{"formula": "O-site N dopant in amorphous InGaZnO (In/Ga/Zn = 1/1/4)", "case": "EF = EC, with ½N₂ and ½O₂ as reference states", "xc": "r²SCAN", "remark": "a learned potential made the glass; not checked against measurements, and a related check on crystals missed", "standard deviation of the formation energy over sites, charge state +1 [eV]": 0.31}
{"formula": "LiF", "sg": "Fm-3m", "case": "in shear on (111) along [11-2], other stresses relaxed", "xc": "r²SCAN", "remark": "this method missed its lab check; in r2SCAN an instability sets in before the peak", "theoretical shear strength at the first true-stress peak [GPa]": 12.6, "ideal-strength-to-shear-modulus ratio": 0.238}
{"formula": "wurtzite GaN", "sg": "P63mc", "case": "Cd on Ga's site next to Sn on Ga's site, charge +1, spin 1/2, about Cs symmetry, nucleus: N with 3 Ga at 1.95 Å and 1 Cd at 2.25 Å, with the most spin", "xc": "HSE06", "spin-up minus spin-down p occupation in the atom's PAW sphere [electrons]": 0.386}
{"formula": "zinc-blende GaP", "sg": "F-43m", "case": "N on P's site next to a vacancy of Ga, charge -2, spin 1/2, about C1 symmetry, nucleus: P with 4 Ga at 2.36 to 2.41 Å, 7.45 Å from the atom with the most spin", "xc": "DD-PBE0 on HSE06 geometries", "atomic spin population (Voronoi partitioning) [electrons]": 0.033}
{"formula": "4H-SiC", "case": "substitutional Ga impurity at the Si site neighboring a C interstitial (Ga_Si–Cᵢ), 4H polytype, charge 0, spin 1/2, on the quasi-cubic site of Si, about Cs symmetry, nucleus: Ga with 5 C at 1.96 to 2.21 Å, part of the defect, 2.2 Å from the atom with the most spin", "xc": "HSE06", "remark": "the isotropic part lacks core polarization", "isotropic hyperfine parameter a(⁶⁹Ga) [MHz]": -7.50, "axial hyperfine coupling constant b of ⁶⁹Ga (with A∥ = a + 2b) [MHz]": -1.43}
{"formula": "pristine AlN(10-10)", "case": "ordered monolayer of the phosphonic acid C6H7O3P (R-PO(OH)2 → RPO3H* + H*, R = phenyl, H* on a surface anion)", "xc": "BEEF-vdW on rev-vdW-DF2 geometries", "remark": "not checked against measurements; a small difference, which magnifies errors; at one density or more, protons moved, so the layer isn't quite the equation's product; at one density or more, the molecules pull a cation off the surface, and may etch it", "grafting energy per additional molecule between grafting densities of 3.24 and 4.32 nm⁻² (negative = favourable) [eV]": -2.6}
{"formula": "a free-standing (001) film of 3 cation layers cut from polar orthorhombic (Pca21) ZrO2", "case": "polar axis c, with 2 H2O taken up on each face and 1 × (H⁺ taken off on the positive face and H⁺ added on the negative face) per 27 Å² cell", "xc": "HSE06 on r²SCAN+rVV10 geometries", "remark": "not checked against measurements; the bare film is only metastable; sensitive to the arrangement of H", "Δ(E_vac − E_VBM) relative to the bare film (bulk VBM, mean of the two faces) [eV]": -1.44}
{"formula": "parallel bilayer of H-WTe2 on ZrS2 in AbC AbA stacking", "case": "site order bottom to top, uppercase = anion, coherently strained layers", "xc": "rev-vdW-DF2", "remark": "not checked against measurements; rough, as the gap is nearly or fully closed", "energy of the valence band top measured from the vacuum level above [eV]": -4.968, "CBM energy referenced to the top-surface vacuum level [eV]": -4.990}
{"formula": "Ga-Zn-O in the amorphous phase (Ga:Zn at. ratio 1:1)", "case": "O atom (bonded to 2 Ga and 1 Zn; 3.31 Å from the defect) at interstitial H (charge -1; as a hydroxyl; nearest metals Zn at 2.4 Å, Zn at 2.5 Å, Ga at 2.6 Å, Ga at 2.8 Å and Zn at 3.0 Å)", "xc": "HSE06 on r²SCAN geometries", "remark": "such values missed their lab check; a learned potential made the glass; metals trap two of the electrons; includes a lasting rearrangement of the glass", "oxygen-17 quadrupolar coupling C_Q [MHz]": 4.91}
{"formula": "Sn_4/SiO₂(101) (α-cristobalite, 2.4 OSiMe3 nm⁻², 2.4 OH nm⁻²)", "case": "lowest in energy among the heaped or upright isomers", "xc": "r²SCAN+rVV10", "remark": "may include a change of the surface itself", "smallest Sn-Sn separation within the cluster [Å]": 2.80, "min. distance to a surface hydrogen atom [Å]": 2.93, "total Bader charge of the cluster [e]": 0.12, "sum of the Hirshfeld spin moments of the cluster atoms [Bohr magnetons]": 0.0, "adhesion energy of the cluster to the support, without cluster relaxation energy (positive = attractive) [eV]": 0.54}
{"formula": "Ga-Zn-O in the amorphous phase (Ga:Zn at. ratio 2:1)", "case": "O atom (bonded to 2 Ga and 2 Zn at 1.85 to 2.15 Å), no defects, quench #3", "xc": "r²SCAN", "remark": "such values missed their lab check; a learned potential made the glass", "oxygen-17 quadrupolar coupling C_Q [MHz]": -2.53, "EFG asymmetry parameter η": 0.57}
{"formula": "the aqueous equilibrium [Sr(H3SiO4)(H2O)6]⁺ ⇌ [Sr(H3SiO4)(OH)(H2O)5] + H⁺", "case": "ligand, in any protonation state: silicate", "xc": "r²SCAN-D4/SMD//B3LYP-D4 with 12 explicit outer waters", "remark": "the same calculation in ωB97M-V/SMD missed its lab check; the method's mean absolute error on like measurements is 2.6 log units", "−log₁₀ Ka (T = 25 °C)": 9.1}
{"formula": "NiSi", "sg": "Pnma", "case": "As-F pair (As on Si's site and F off-centre on a vacant Si site), MnP type structure, 96-site supercell, 3.22 Å apart, on lattice sites 3.80 Å apart, sharing 2 host neighbours, F beside 3 Ni", "xc": "r²SCAN", "closest F-Ni contact [Å]": 2.01, "F off-site displacement [Å]": 0.63}
{"formula": "intermetallic Al₃Zr", "sg": "I4/mmm, tetragonal", "case": "freestanding 5.38 nm (001) film, D0₂₃ structure, symmetric Al-terminated slab of 37 layers, cut 2.14 Å above the next layer containing both Al and Zr", "xc": "PBEsol on rescaled r²SCAN geometries", "remark": "this method missed its lab check on elements' work functions", "electron work function [eV]": 4.20}
{"formula": "a single Pt adatom on Au(111) under 3% of biaxial compression", "xc": "r²SCAN+rVV10", "nearest-neighbor Au distance at the saddle point of the minimum-barrier hop [Å]": 2.59, "adatom height at the transition state of the easiest hop, relative to the clean surface's outermost atom [Å]": 1.89, "q_Bader at the saddle point of the easiest hop [e]": -0.13, "magnitude of the adatom's Hirshfeld magnetic moment (spin only) at the easiest hop's transition state [Bohr magnetons]": 0.00}
{"formula": "(In, Nb) co-doped SrZrO₃ perovskite (1 In and 1 Nb on Zr sites per 8 f.u.)", "case": "zero-stress geometry in P-1, lowest-energy atomic arrangement found, axes chosen so that apc ≤ bpc ≤ cpc", "xc": "PBEsol", "remark": "not checked against measurements", "lattice parameter a [Å]": 4.071, "b [Å]": 4.081, "cell length c [Å]": 4.091, "cell volume divided by the number of formula units [Å^3]": 67.97, "mean metal–anion–metal bridging angle between octahedra [deg]": 155.3, "greatest deviation of any interaxial angle from 90° [deg]": 0.5}
{"formula": "amorphous SiO2 on amorphous InGaZnO4", "case": "O atom (bonded to 2 Si at 1.79 to 1.91 Å and 1 In at 2.19 Å; 2.4 Å from the defect's centre; 0.4 Å into the amorphous SiO2 from the interface) at interstitial O (charge -2; 1.6 Å into the amorphous SiO2 from the interface) in a stack", "xc": "HSE06", "remark": "one small model of the interface; includes a wider rearrangement of the stack; atoms move off their sites", "IAO atomic charge of oxygen in the electronic ground state [e]": -0.93}
{"formula": "gas-phase dissociation Mg(OH)(hfac) → Mg(hfac) + OH", "case": "hfac: hexafluoroacetylacetonato", "xc": "B2GP-PLYP-D3(BJ)//ωB97X-D3(BJ)", "remark": "not checked against measurements", "BDE at 0 K [eV]": 4.80}
{"formula": "In-Ga-O in the amorphous phase (In:Ga at. ratio 1:5)", "case": "Ga atom (bonded to 4 O and 1 H; to 5 O without the defect; 1.88 Å from the defect) at an O vacancy holding one H (charge +1; as H on metal; the missing O was bonded to 4 Ga; nearest metals Ga at 1.9 Å, Ga at 2.1 Å, Ga at 2.5 Å, Ga at 2.7 Å and Ga at 3.0 Å)", "xc": "r²SCAN", "remark": "such values missed their lab check; a learned potential made the glass; the structure isn't a minimum in HSE06; includes a lasting rearrangement of the glass; the sign means little, as η is near 1", "⁷¹Ga NMR quadrupolar coupling parameter C_Q [MHz]": 10.6, "EFG asymmetry parameter η": 0.97}
{"formula": "SiH₃(NiPr₂) on fluorinated bixbyite In₂O₃(111) (3.4 bridging F/nm²)", "case": "undissociated, 0.56 molecules/nm²", "xc": "r²SCAN+rVV10", "remark": "at best metastable, as a reacted form is lower in r2SCAN+rVV10; a bond of the surface opens", "E_def(surface) [eV]": 0.47, "deformation energy of the adsorbate [eV]": 0.65, "interaction energy of the deformed adsorbate and surface [eV]": -2.26, "nonlocal vdW term of the adsorption energy [eV]": -0.63}
{"formula": "amorphous multicomponent oxide with In, Ga and Zn cations in a mole ratio of 1:1:2", "case": "O atom (bonded to 1 In, 1 Ga and 1 Zn; 2.96 Å from the defect) at an O vacancy holding one H (charge +1; as H on metal; the missing O was bonded to 1 Ga and 2 Zn; nearest metals Ga at 1.9 Å, Zn at 1.9 Å, Zn at 2.5 Å, Ga at 3.3 Å and Zn at 3.4 Å)", "xc": "r²SCAN", "remark": "not checked against measurements; a learned potential made the glass; without the cell's charged background, about 0.2 eV higher per unit of positive charge; with the core hole its sign may differ", "initial-state O 1s core-level binding energy shift relative to the O average in the defect-free film [eV]": -0.04, "initial-state O 1s core-level shift (CLS) from the same atom's binding energy in the pristine structure [eV]": 0.18}
{"formula": "diamond (C)", "case": "substitutional Fe (Fe_C), lowest-energy configuration for each charge state", "xc": "r²SCAN", "(0/-) level relative to the valence band maximum [eV]": 3.60, "pressure dependence of the (0/-1) level above EV, d(ET − EV)/dP [meV/GPa]": 5, "pressure coefficient of EC − ε(0/-1) [meV/GPa]": 0}
{"formula": "clean Si₀.₅Ge₀.₅(100) p(2x2) slab with tilted dimers", "case": "one impact of a neutral 15 eV Ar atom, incident along the normal, aimed at a point 0.1 Å from the highest Si atom, on a line that passes 0.10 Å from Si 0.9 Å below the top and 1.97 Å from Ge 3.1 Å below the top, slab at 0 K, at the moment of the greatest force on the projectile", "xc": "PBEsol on r²SCAN geometries", "remark": "not checked against measurements; one trajectory, not a mean", "P.E. w.r.t. the resting slab and a non-interacting projectile [eV]": 7.57}
{"formula": "clean (-111)-oriented monoclinic HfO₂ surface", "case": "surface Hf atom (bonded to 6 O, and to Br of the adsorbate; 1.3 Å below the adsorbate-free surface's top heavy atom; one of 2 alike) beside reacted Br2 (split into Br (on Hf) and Br (on O)), surface concentration Γ = 0.76 nm⁻²", "xc": "r²SCAN on r²SCAN+rVV10 geometries", "remark": "other products may be lower", "Q_Bader of Hf (ground state) [e]": 2.60, "Q_Bader of Hf (final state, incl. core-hole charge) [e]": 2.70, "full span of initial-state Hf 4f7/2 XPS shifts within the set of like atoms (highest − lowest) [eV]": 0.18}